Within r²SCANh, AlO(OH) [Pmn21] is found to have a calculated min. direct gap of 7.87 eV.